Calculated properties

Calculations on the recoil ejection of HfF5 from the surface of rearranged form of amorphous HfO2 with F, then modified (added HF: 6.7 per nm²) (kick along the outward normal to the group HfF5 as a whole with ligands that it shared with its neighbours, which has 2 Hf-F and 3 F-Hf bonds to the surface and whose Hf lies 1.62 Å below the highest atom, 1.19 nm² cell at 0 K) with r2SCAN molecular dynamics (remark: not checked against measurements; a learned potential made the glass) yield a residual outward E_trans of escaped HfF₅ (est., E_recoil = 13.54 eV) of 0.75 eV and a residual outward E_trans of escaped HfF₅ (est., E_recoil = 18.09 eV) of 5.30 eV.